Calculated properties

crystal & space group & case & theory & ionisation energy [eV] \\
\hline
GaAl2As2P & Cm & (010) surface, 4.0 Å film & GGA-PBE & 5.62 \\
LiNbO3 & C2/c & (001)-oriented surface, 19.6 Å thick film & r²SCAN & 6.47 \\
YScO3 & P2_1/m & (010)-oriented surface, 3.7 Å thick film & HSE & 6.19 \\
SrCaH4 & Pmc2_1 & (010)-oriented surface, 6.9 Å thick film & HSE06+D3(BJ) & 4.65 \\